surface step SiH3OC(CH3)(CHC(CH3)(O))* → SiH2OC(CH3)(CHC(CH3)(O))* + H* on the Ni(111) surface
functional: rev-vdW-DF2
remark: this method missed its lab check; a lower, chelated state may have been missed; it probably has a faster way to split; no saddle was found on the path; further bonds break past the saddle
proposed-path barrier height above the adsorbed initial state: 0.01 eV

the reaction PF* → F* + P* on Al-terminated RuAl(100)
functional: r2SCAN+rVV10//rev-vdW-DF2
remark: the same calculation in rev-vdW-DF2 missed its lab check; no saddle, as the path falls straight to the products
proposed-path barrier height above the adsorbed initial state: 0.03 eV

dissociation of adsorbed Al(CH3)2Cl2 into adsorbed Al(CH3)2Cl and Cl on the Al/Rh-terminated RhAl(110) surface
functional: RPBE//rev-vdW-DF2
remark: no saddle was found on the path
proposed-path barrier height above the adsorbed initial state: 0.46 eV

AlClI2* → AlI2* + Cl* on the Al-terminated Al3Ta(110) surface
functional: r2SCAN+rVV10//rev-vdW-DF2
remark: the same calculation in rev-vdW-DF2 missed its lab check; no saddle was found on the path; the top lies below the separated reactants or products
proposed-path barrier height above the adsorbed initial state: 0.38 eV
energy of the highest point on the proposed path relative to the gas-phase reactant: -2.30 eV

reaction Al(CH3CH(CH2)CH3)2* → Al(CH3CH(CH2)CH3)* + CH3CH(CH2)CH3* on Al-terminated γ-TiAl(110)
functional: rev-vdW-DF2
remark: this method missed its lab check; no saddle, as the path falls straight to the products; the top lies below the separated reactants or products
proposed-path barrier height above the adsorbed initial state: -0.01 eV

elementary step Ru(cyclo[C(CHCH3)CHCHCHCHCH])(CHD)* → Ru(CHD)* + cyclo[C(CHCH3)CHCHCHCHCH]* over Ru(10-11), chd: 1,3-cyclohexadiene
functional: r2SCAN+rVV10//rev-vdW-DF2
remark: the same calculation in rev-vdW-DF2 missed its lab check; no saddle, and the path may rise further
proposed-path barrier height above the adsorbed initial state: 0.19 eV

decomposition of surface-bound SiHF3 to surface-bound SiF3 and hydrogen adatom on Rh(111)
functional: rev-vdW-DF2
remark: this method missed its lab check; it probably has a faster way to split; no saddle was found on the path
proposed-path barrier height above the adsorbed initial state: 0.03 eV
energy of the highest point on the proposed path relative to the gas-phase reactant: -0.19 eV

decomposition of surface-bound SiH4 to surface-bound SiH3 and hydrogen adatom on Mo(111)
functional: r2SCAN+rVV10//rev-vdW-DF2
remark: the same calculation in rev-vdW-DF2 missed its lab check; it probably has a faster way to split; no saddle was found on the path
proposed-path barrier height above the adsorbed initial state: 0.00 eV
energy of the highest point on the proposed path relative to the gas-phase reactant: -1.58 eV

reaction Al(C2H5)(EtCp)* → Al(EtCp)* + C2H5* on Al/Ir-terminated IrAl(110)
functional: optB88-vdW//rev-vdW-DF2
remark: the same calculation in rev-vdW-DF2 missed its lab check; a much lower path may exist; no saddle was found on the path
proposed-path barrier height above the adsorbed initial state: 0.91 eV

dissociation of adsorbed SiFI2 into adsorbed SiI2 and F on the Ni/Si-terminated NiSi(111) surface
functional: optB88-vdW//rev-vdW-DF2
remark: the same calculation in rev-vdW-DF2 missed its lab check; no saddle was found on the path
proposed-path barrier height above the adsorbed initial state: 0.50 eV

dissociation of Al(N(CH3)2)Br* into AlBr* and N(CH3)2* on Al/Sc-terminated Al3Sc(111)
functional: optB88-vdW//rev-vdW-DF2
remark: the same calculation in rev-vdW-DF2 missed its lab check; no saddle was found on the path
proposed-path barrier height above the adsorbed initial state: 0.69 eV

C2* decomposition to 2 C* over platinum (111)
functional: optB88-vdW//rev-vdW-DF2
remark: the same calculation in rev-vdW-DF2 missed its lab check; no saddle, as the path falls straight to the products
proposed-path barrier height above the adsorbed initial state: 0.19 eV

breakdown of Co(PF3)2 already adsorbed on Co/Si-terminated CoSi(100) into Co(PF3)* and PF3*
functional: RPBE//rev-vdW-DF2
remark: a bond is so stretched that an adsorbate may be little more than its pieces; no saddle, as the path falls straight to the products; the top lies below the separated reactants or products
proposed-path barrier height above the adsorbed initial state: -0.03 eV

reaction Ni(CH3C(O)CC(CH3)O)(acac)* → Ni(acac)* + CH3C(O)CC(CH3)O* on Al/Ni-terminated NiAl(110), acac: acetylacetonate
functional: optB88-vdW//rev-vdW-DF2
remark: the same calculation in rev-vdW-DF2 missed its lab check; no saddle was found on the path
proposed-path barrier height above the adsorbed initial state: 0.25 eV

the reaction SiClI* → SiCl* + I* on Si-terminated NiSi2(111)
functional: optB88-vdW//rev-vdW-DF2
remark: the same calculation in rev-vdW-DF2 missed its lab check; no saddle, as the path falls straight to the products; the top lies below the separated reactants or products
proposed-path barrier height above the adsorbed initial state: -0.04 eV

breakdown of Co(CO)3(NO) already adsorbed on Al/Co-terminated CoAl(110) into Co(CO)3* and NO*
functional: optB88-vdW//rev-vdW-DF2
remark: the same calculation in rev-vdW-DF2 missed its lab check; the program warned about an electronic state; no saddle was found on the path
proposed-path barrier height above the adsorbed initial state: 0.14 eV
energy of the highest point on the proposed path relative to the gas-phase reactant: -2.73 eV